RhPoCl in C2/m by r²SCAN+rVV10 => average Bader volume per Rh atom 17.5 Å³, average Bader volume per Po atom 30.5 Å³, average Bader volume per Cl atom 24.5 Å³
Tutton salt Tl2Co(SeO4)2·6H2O by r²SCAN+U => average Bader volume per Tl atom 31.4 Å³, average Bader volume per Co atom 9.4 Å³, average Bader volume per H atom 1.7 Å³, average Bader volume per Se atom 8.7 Å³, average Bader volume per O atom 17.4 Å³